Simulation summary

Within r2SCAN+SOC, holes in tetragonal bismuth(III) oxyiodide is found to have a thermopower at 600 K for a doping level of 1e+18 cm⁻³ of 771 μV K⁻¹, a thermopower at 600 K for a doping level of 1e+19 cm⁻³ of 572 μV K⁻¹, a thermopower at 600 K for a doping level of 1e+20 cm⁻³ of 375 μV K⁻¹ and a thermopower at 600 K for a doping level of 1e+21 cm⁻³ of 185 μV K⁻¹. Holes in FeAsP in P21/c was studied in r2SCAN+SOC (remark: The undoped crystal's own electrons and holes change the coefficient by 10 μV/K or more up to 10¹⁹ per cm³ at 600 K and up to 10²⁰ at 900 K, and the second set's often at heavier doping and lower temperature too. Those values, of which some even have their sign reversed, hang on the gap, and on giving electrons and holes the same relaxation time. r2SCAN usually makes a gap too narrow), where its thermopower at 600 K for a doping level of 1e+18 cm⁻³ equals -79 μV K⁻¹, its thermopower at 600 K for a doping level of 1e+19 cm⁻³ equals 460 μV K⁻¹, its thermopower at 600 K for a doping level of 1e+20 cm⁻³ equals 410 μV K⁻¹ and its thermopower at 600 K for a doping level of 1e+21 cm⁻³ equals 218 μV K⁻¹. Electrons in silver tetrafluoroaurate (AgAuF4) in I4/mcm was studied in HSE06+SOC, where its thermopower at 600 K for a doping level of 1e+18 cm⁻³ equals -753 μV K⁻¹, its thermopower at 600 K for a doping level of 1e+19 cm⁻³ equals -555 μV K⁻¹, its thermopower at 600 K for a doping level of 1e+20 cm⁻³ equals -359 μV K⁻¹ and its thermopower at 600 K for a doping level of 1e+21 cm⁻³ equals -179 μV K⁻¹. Within r2SCAN+SOC, electrons in stannic selenide (SnSe2) in Fd-3m (remark: The undoped crystal's own electrons and holes change the coefficient by 10 μV/K or more up to 10¹⁸ per cm³ at 600 K and up to 10¹⁹ at 900 K, and the second set's often at heavier doping and lower temperature too. Those values hang on the gap, and on giving electrons and holes the same relaxation time. r2SCAN usually makes a gap too narrow. HSE06 gives these bands a gap of 0.92 eV) is found to have a thermopower at 600 K for a doping level of 1e+18 cm⁻³ of -374 μV K⁻¹, a thermopower at 600 K for a doping level of 1e+19 cm⁻³ of -351 μV K⁻¹, a thermopower at 600 K for a doping level of 1e+20 cm⁻³ of -170 μV K⁻¹ and a thermopower at 600 K for a doping level of 1e+21 cm⁻³ of -48 μV K⁻¹. Within r2SCAN+SOC, electrons in KNbO3 in Amm2 is found to have a thermopower at 600 K for a doping level of 1e+18 cm⁻³ of -560 μV K⁻¹, a thermopower at 600 K for a doping level of 1e+19 cm⁻³ of -366 μV K⁻¹, a thermopower at 600 K for a doping level of 1e+20 cm⁻³ of -199 μV K⁻¹ and a thermopower at 600 K for a doping level of 1e+21 cm⁻³ of -113 μV K⁻¹. Electrons in AuKSe in Cmcm was studied in r2SCAN+SOC, where its thermopower at 600 K for a doping level of 1e+18 cm⁻³ equals -562 μV K⁻¹, its thermopower at 600 K for a doping level of 1e+19 cm⁻³ equals -366 μV K⁻¹, its thermopower at 600 K for a doping level of 1e+20 cm⁻³ equals -182 μV K⁻¹ and its thermopower at 600 K for a doping level of 1e+21 cm⁻³ equals -92 μV K⁻¹. Within r2SCAN+SOC, holes in Tl2P2S6 in Immm is found to have a thermopower at 600 K for a doping level of 1e+18 cm⁻³ of 736 μV K⁻¹, a thermopower at 600 K for a doping level of 1e+19 cm⁻³ of 538 μV K⁻¹, a thermopower at 600 K for a doping level of 1e+20 cm⁻³ of 340 μV K⁻¹ and a thermopower at 600 K for a doping level of 1e+21 cm⁻³ of 147 μV K⁻¹. Electrons in yttrium trichloride (YCl3) in C2/m was studied in r2SCAN+SOC, where its thermopower at 600 K for a doping level of 1e+18 cm⁻³ equals -734 μV K⁻¹, its thermopower at 600 K for a doping level of 1e+19 cm⁻³ equals -536 μV K⁻¹, its thermopower at 600 K for a doping level of 1e+20 cm⁻³ equals -340 μV K⁻¹ and its thermopower at 600 K for a doping level of 1e+21 cm⁻³ equals -154 μV K⁻¹. Within HSE06+SOC, holes in SnTiO4 in I-4m2 is found to have a thermopower at 600 K for a doping level of 1e+18 cm⁻³ of 808 μV K⁻¹, a thermopower at 600 K for a doping level of 1e+19 cm⁻³ of 610 μV K⁻¹, a thermopower at 600 K for a doping level of 1e+20 cm⁻³ of 412 μV K⁻¹ and a thermopower at 600 K for a doping level of 1e+21 cm⁻³ of 216 μV K⁻¹. Electrons in Li2Sb in P-62c was studied in HSE06+SOC, where its thermopower at 600 K for a doping level of 1e+18 cm⁻³ equals 9 μV K⁻¹, its thermopower at 600 K for a doping level of 1e+19 cm⁻³ equals 9 μV K⁻¹, its thermopower at 600 K for a doping level of 1e+20 cm⁻³ equals 11 μV K⁻¹ and its thermopower at 600 K for a doping level of 1e+21 cm⁻³ equals 10 μV K⁻¹. Electrons in cobalt phosphoselenide (CoPSe) in Pbca was studied in HSE06+SOC, where its thermopower at 600 K for a doping level of 1e+18 cm⁻³ equals -645 μV K⁻¹, its thermopower at 600 K for a doping level of 1e+19 cm⁻³ equals -448 μV K⁻¹, its thermopower at 600 K for a doping level of 1e+20 cm⁻³ equals -261 μV K⁻¹ and its thermopower at 600 K for a doping level of 1e+21 cm⁻³ equals -151 μV K⁻¹. Electrons in Ta2Ba3O8 in R-3m was studied in r2SCAN+SOC, where its thermopower at 600 K for a doping level of 1e+18 cm⁻³ equals -482 μV K⁻¹, its thermopower at 600 K for a doping level of 1e+19 cm⁻³ equals -287 μV K⁻¹ and its thermopower at 600 K for a doping level of 1e+20 cm⁻³ equals -116 μV K⁻¹.